crystal	system	theory	remark	mean effective coordination number of Nd	mean bond length of Nd [Å]	mean Bader charge of Nd [e]	shortest distance from Nd to Nd [Å]	shortest distance from Nd to O vacancy [Å]	mean change in the bond vectors far from the dopants [Å]
a free-standing (100) film of 6 cation layers cut from polar orthorhombic (Pca21) Hf0.5Zr0.5O2	polar axis c, Hf and Zr in alternate planes, 1×2 cell, bare, doped with 2 Nd for Hf and 1 O vacancy per 51 Å² cell, dopants in the middle layers	r2SCAN+rVV10	not checked against measurements; the doped film is only metastable	7.3	2.391	2.15	5.05	1.98	0.09